DFT results

Hf$_{0.68}$Ba$_{0.32}$O$_{1.68}$ glass by r2SCAN meta-GGA (remark: a learned potential made the glass) => static dielectric constant 16.9